Simulation summary

Within r2SCAN+rVV10, tetragonal Cs2Mg2BiP (P4mm) is found to have an E(VB) − E(VB−1) of 0.00 eV.
Wadsley–Roth Nb12WO33 was studied in r2SCAN meta-GGA, where its E(VB) − E(VB−1) equals 0.01 eV.
monoclinic K2Li2ThO4 (C2/m) was studied in r2SCAN meta-GGA, where its E(VB) − E(VB−1) equals 0.07 eV.
Within r2SCAN+rVV10, tetragonal CsRbCa2Bi2 (P4mm) is found to have an E(VB) − E(VB−1) of 0.00 eV.
tetragonal BaGa2Te4 (P4/nbm) was studied in r2SCAN+rVV10, where its E(VB) − E(VB−1) equals 0.00 eV.
tetragonal CdTl2SnPo4 (I-42m) was studied in r2SCAN+rVV10, where its E(VB) − E(VB−1) equals 0.40 eV.
Within r2SCAN+rVV10, monoclinic Zn3SbBr3 (Pm) is found to have an E(VB) − E(VB−1) of 1.02 eV.
trigonal MgBr2 (P-3m1) was studied in r2SCAN+rVV10, where its E(VB) − E(VB−1) equals 0.09 eV.
orthorhombic K4Au2BiSb (Amm2) was studied in r2SCAN+rVV10, where its E(VB) − E(VB−1) equals 0.50 eV.
Within r2SCAN meta-GGA, rhombohedral SrAl2As2O7 (R32) is found to have an E(VB) − E(VB−1) of 0.00 eV.
Within r2SCAN meta-GGA, orthorhombic SrPtO3 (Pnma) is found to have an E(VB) − E(VB−1) of 0.04 eV.
Within r2SCAN+rVV10, monoclinic Ba4BiAsBr2 (P2/m) is found to have an E(VB) − E(VB−1) of 0.18 eV.
Within r2SCAN+rVV10, C21H28N2O6 (P1) is found to have an E(VB) − E(VB−1) of 0.19 eV.
monoclinic Na3SmY2S6 (C2/m) was studied in r2SCAN meta-GGA, where its E(VB) − E(VB−1) equals 0.00 eV.
Within r2SCAN meta-GGA, Sr2ZnUO6 (P21/c) is found to have an E(VB) − E(VB−1) of 0.00 eV.
trigonal Mg2Ga2Se2S3 (P-3m1) was studied in r2SCAN+rVV10, where its E(VB) − E(VB−1) equals 0.00 eV.
Zr2ON2 (P1) was studied in r2SCAN meta-GGA, where its E(VB) − E(VB−1) equals 0.05 eV.
Within r2SCAN+rVV10, trigonal Cs3Hg2CdCl9 (P-3m1) is found to have an E(VB) − E(VB−1) of 0.00 eV.
C10H11BrN3O3Re (P-1) was studied in r2SCAN+rVV10, where its E(VB) − E(VB−1) equals 0.00 eV.
Cs2CrO4 (Pnma) was studied in r2SCAN meta-GGA, where its E(VB) − E(VB−1) equals 0.00 eV.
Within r2SCAN meta-GGA, orthorhombic BiVO4 (Pnna) is found to have an E(VB) − E(VB−1) of 0.02 eV.
Within r2SCAN+rVV10, CoC34O4 (R-3m) is found to have an E(VB) − E(VB−1) of 0.02 eV.
Within r2SCAN meta-GGA, cubic NbOsSb (F-43m) is found to have an E(VB) − E(VB−1) of 0.00 eV.
monoclinic Li3PaBr2Cl6 (C2/m) was studied in r2SCAN+rVV10, where its E(VB) − E(VB−1) equals 0.00 eV.